First-principles data

Formula, Symmetry, Case, Method, Remark, Result
orthorhombic BaSrHfS₄, Cmmm, +1% biaxial strain parallel to (001), vdW-DF3-opt2, doubtful, mh* (harmonic average over directions) 0.864 m0
trigonal Ag₇Ga₂, P3̄m1, uniaxial strain ∥ [0001]: +2%, r2SCAN meta-GGA, doubtful, strain-induced change in total energy 1.917 meV atom⁻¹
tetragonal CsAgCdTe₂, I4̄m2, -, mBJ, -, strong-absorption onset (α = 10 μm⁻¹) 3.010 eV; reflectance at 589 nm 21.82 %; index of refraction at 589 nm 2.748; extinction coefficient κ (λ = 589 nm) 0.105; index of refraction at 193 nm 1.262; extinction coefficient κ (λ = 193 nm) 2.021
monoclinic LaAg₂Zn, C2/c, -, r2SCAN meta-GGA, -, theoretical band gap 0.00 eV